Calculations on ZrSnSe2S2 (Cmmm) (1 + 1 superlattice) with SCAN yield an electronic density of states near the Fermi level (within about 0.4 eV) of 0.112 states/eV per atom. Calculations on Rh$_2$SiGe (Pmc2$_1$) (superlattice with 1/1 periodicity) with GGA-PBEsol yield an electronic density of states near the Fermi level (within about 0.4 eV) of 0.376 states/eV per atom.